Simulation summary

With r²SCAN+rVV10 with HSE06 band edges, we obtain for Ag (111) (Fm-3m)/HfZrO<sub>4</sub> (102) (P2<sub>1</sub>) [ferroelectric hafnia (210)] (remark: this method failed a lab check: a barrier's change between two metals on one substrate) a barrier height Φ<sub>Bn</sub> of 2.16 eV and a barrier height Φ<sub>Bp</sub> of 3.56 eV. Calculations on a W (110)/SrO (001) (rock salt type) stack with r²SCAN+rVV10 with HSE06 band edges yield a barrier height Φ<sub>Bn</sub> of 1.57 eV.